{"compound": "Ca4Zr3O10", "space_group": "I4/mmm", "method": "N12", "enthalpy of formation [eV/atom]": -3.1}
{"compound": "BaSn", "space_group": "P6_3/mmc", "system": "keeping the BaBi lattice", "method": "GGA-PBEsol", "remark": "doubtful", "density of states within about 0.2 eV of the Fermi energy [states/eV per atom]": 1.632}
{"compound": "Cs4MgCdGe2", "space_group": "C2/m", "method": "r²SCAN", "effective mass of electrons [m_e]": 0.45}
{"compound": "OsF2I2", "space_group": "Cmmm", "method": "r²SCAN", "remark": "doubtful: the result may have an error that comes from the set-up or the analysis", "highest spin magnetic moment among all atomic sites [μ_B]": 1.074}
{"compound": "Pt2ZnSi", "space_group": "P21/m", "method": "DFT-LDA", "density of states within about 0.2 eV of the Fermi energy [states/eV per atom]": 0.368}
{"compound": "Sn3S2Se", "space_group": "C2/c", "method": "GGA-PBEsol", "enthalpy of formation [eV/atom]": -0.5}
{"compound": "Au6In2Ge", "space_group": "C2/m", "method": "SevenNet-l3i5 (machine-learned potential)", "mean atomic volume [Å3/atom]": 20}
{"compound": "Y4SnAsS2", "space_group": "P2/m", "system": "on the lattice of Y4SnSbS2", "method": "r²SCAN", "Debye temperature from elastic wave velocities [K]": 329.4}
{"compound": "NiCu6", "space_group": "C2/m", "system": "uniaxial strain ε = +0.75% along [010]", "method": "GGA-PBEsol", "mean atomic volume [Å3/atom]": 11}
{"compound": "HfSnS4", "space_group": "P2/m", "method": "RPA@r²SCAN", "enthalpy of formation [eV/atom]": -1.2}
{"compound": "Fe4Ni2InGa", "space_group": "P-4m2", "method": "r²SCAN", "enthalpy of formation [eV/atom]": -0.1}
{"compound": "PbGe2SeTe2", "space_group": "Immm", "method": "optB88-vdW", "remark": "doubtful: it includes the strain energy of another functional's geometry", "enthalpy of formation [eV/atom]": -0.2}
{"compound": "SrSO", "space_group": "Imm2", "system": "on the lattice of CaSO", "method": "GW (G₀W₀@r²SCAN)", "computed lowest direct band-gap energy E_dir [eV]": 3.592}
{"compound": "PuGe2", "space_group": "C2/c", "system": "+0.75% uniaxial strain along [001]", "method": "GGA-PBEsol", "remark": "doubtful: the cells may differ in a second way, such as a distortion that only some of them made, so their differences needn't come from the stated change", "average lateral strain [%]": -0.352}
{"compound": "B2 cadmium telluride", "method": "WC", "density of states within about 0.2 eV of the Fermi energy [states/eV per atom]": 0.758, "average electron speed at the Fermi level [10⁵ m/s]": 7.511}
{"compound": "Lu5CuSe6S2", "space_group": "R3m", "method": "GGA-PBEsol", "mean atomic volume [Å3/atom]": 25}
{"compound": "Hf2Mo", "space_group": "C2/m", "method": "r²SCAN", "density of states within about 0.2 eV of the Fermi energy [states/eV per atom]": 0.811}
{"compound": "BaCdS2O8", "space_group": "R-3", "method": "WC", "computed band gap E_g [eV]": 4.5}
{"compound": "La2Pd4Pt2Ga", "space_group": "C2/m", "method": "r²SCAN", "a-axis lattice constant [Å]": 9.860, "lattice constant b [Å]": 5.747, "lattice parameter c [Å]": 6.249, "mass per unit volume [g cm⁻³]": 11.25, "average nearest-neighbor distance ⟨d_NN⟩ [Å]": 2.634, "β (conventional cell) [degrees]": 104.2}
{"compound": "nitrogen dioxide", "space_group": "P-1", "system": "pressure: 6 GPa", "method": "RS-DDH", "computed band gap E_g [eV]": 5.5}
{"compound": "Ba2Pd6SiAs", "space_group": "R-3m", "method": "r²SCAN", "enthalpy of formation [eV/atom]": -0.7}
{"compound": "Rb3NiO2", "space_group": "P4_2/mnm", "system": "uniaxial strain ε = +0.75% along [110]", "method": "r²SCAN", "a-axis lattice constant [Å]": 6.322, "lattice parameter c [Å]": 7.242, "mass per unit volume [g cm⁻³]": 3.983, "average nearest-neighbor distance ⟨d_NN⟩ [Å]": 2.303, "minimum distance from O to its nearest neighbors [Å]": 1.759, "maximum distance from O to its first-shell neighbors [Å]": 1.760}
{"compound": "Zn3PbTe4", "space_group": "Pm-3m", "method": "GGA-PBEsol", "mean atomic volume [Å3/atom]": 25}
{"compound": "CrRuIr2", "space_group": "P4/mmm", "method": "r²SCAN", "remark": "doubtful", "bulk modulus [GPa]": 280}
{"compound": "In2Ga2Al3Sb7", "space_group": "R3m", "method": "PET-OMat-S (machine-learned potential)", "mean atomic volume [Å3/atom]": 32}
{"compound": "TaAlCo3Ni", "space_group": "R3m", "method": "PET-OMat-S (machine-learned potential)", "remark": "without LO-TO splitting", "ω_max(Γ) [1/cm]": 403}
{"compound": "Mn5C3", "space_group": "I4/mcm", "system": "on the lattice of Mn5B3", "method": "MACE-MPA-0 (machine-learned potential)", "remark": "doubtful: a control may not isolate what it is meant to, or may not be quite as described", "c11 [GPa]": 187.5, "c12 [GPa]": 21.68, "c13 [GPa]": 157.4, "c33 [GPa]": 191.3, "c44 [GPa]": 38.58}
{"compound": "Ni3AuSn2", "space_group": "P6_3/mmc", "method": "vdW-DF2", "density of states within about 0.4 eV of the Fermi energy [states/eV per atom]": 0.532}
{"compound": "Al3Sc2In2N7", "space_group": "I4/mmm", "system": "biaxially strained by +1.5% in the (001) plane", "method": "HSE", "computed lowest direct band-gap energy E_dir [eV]": 1.902}
{"compound": "IrMn", "space_group": "P4/mmm", "system": "+1.5% biaxial strain in the (001) plane", "method": "LDA (VWN)", "magnetization M [Bohr magnetons per atom]": 0.0}
{"compound": "La6Bi3PTe2", "space_group": "C2/m", "method": "HSE12", "density of states within about 0.4 eV of the Fermi energy [states/eV per atom]": 0.281}
{"compound": "TlYbO2", "space_group": "R-3m", "method": "MACE-MPA-0 (machine-learned potential)", "remark": "doubtful: it relaxed to a cell whose proportions differ from the given one's by over 8%", "enthalpy of formation [eV/atom]": -2.0}